First-principles data

ordered Mg0.75Zn0.25Te in P-43m, (111) biaxial strain, ε = +4.5% by r2SCAN+D3(BJ)-ATM → static εr 9
Cu3Pd in Pmm2 by HISS → theoretical energy band gap 0.0 eV [observed: Cu3Pd (Fm-3m): band gap 0 eV (a metal, no gap)]
Ba2F2Nb2OSe2 in I4/mmm by MACE-MPA-0 (machine-learned potential) → G_Hill 29.13 GPa, VRH Young's modulus 77.89 GPa, elastic modulus C11 158.2 GPa, elastic modulus C12 69.37 GPa, elastic modulus C13 50.04 GPa, elastic modulus C33 93.42 GPa
Mo2S2SeTe in P3m1 by DFT (LDA) → formation energy per atom -0.5 eV/atom
Mg3STe2 in P-3m1 by hybrid DFT (HSE06) → theoretical energy band gap 1.1 eV
Pb2HfTiO6 in Imm2, at 4 GPa by SevenNet-l3i5+D3(BJ) (machine-learned potential) (remark: without LO-TO splitting) → top zone-centre optical mode 802 cm⁻¹
LaSiAl in P63/mmc by hybrid DFT (HSE06) → theoretical energy band gap 0.0 eV
Be2MgS3 in Cc by hybrid DFT (HSE06) → theoretical energy band gap 4.1 eV
F6GeLiTl in P312 by DFT (PBEsol) → bulk modulus B 30 GPa
AgCdCuSe4Si in I-4, ε_[110] = +3.6%, uniaxial by DD-r2SCANH → theoretical direct band gap 1.269 eV
SrPbSO6 in P312 by SevenNet-l3i5+D3(BJ) (machine-learned potential) → bulk modulus B 94 GPa
GdMn3Ti2 in P4/mmm by r2SCAN+SOC (remark: not the ground state; doubtful) → density of states within about 0.2 eV of the Fermi energy 1.040 states/eV per atom, maximum local spin moment 6.707 μB, maximum absolute local orbital moment 0.006 μB
CuPdNi2Ge2 in P4mm by DFT (r2SCAN) → density of states within about 0.2 eV of the Fermi energy 0.478 states/eV per atom, direction-averaged ωp 4.799 eV, ħω_p,ab 5.292 eV, free-carrier plasma energy in the c direction 3.615 eV, orientation-averaged ρλ product 11.96 10⁻¹⁶ Ω m², resistivity–mean free path product in the basal plane 10.32 10⁻¹⁶ Ω m²
ordered WS1.25Se0.75 in P3m1 by HSE06+D3(BJ) → frequency of the lowest Γ-point optical mode (negative values denote imaginary frequencies) 22.92 cm⁻¹
MgH2CdO2Cl2 in P3m1 by rev-vdW-DF2 → volume 14 Å3/atom
ordered PbS0.8Te0.2 in I-4m2 by hybrid DFT (HSE06) → electron band mass 0.70 mₑ
Cs2PbF6 in P-3m1 by PET-MAD-S 1.6 (machine-learned potential) → volume 20 Å3/atom
Hf2P6Sc3Zr in C2/m by vdW-DF3-opt2 → volume 18 Å3/atom
Cs2Ag2ZnHgSe4 in C222 by DFT (r2SCAN) → formation energy per atom -0.7 eV/atom
AgAu2Cu in P4/mmm by HSE12s → density of states within about 0.2 eV of the Fermi energy 0.230 states/eV per atom, average band velocity magnitude at EF 13.32 10⁵ m/s
PtAu3 in C2/m, +1.2% biaxial strain in the (001) plane by HISS+SOC → volume 17 Å3/atom
CGe5 in P3m1 by r2SCAN+rVV10 → density of states within about 0.2 eV of the Fermi energy 0.072 states/eV per atom
Si6Sn2CGe3 in Fmm2 by MACE-MPA-0 (machine-learned potential) → formation energy per atom 0.3 eV/atom
AsBaLi2P in I4mm by PET-OMat-S (machine-learned potential) → volume 21 Å3/atom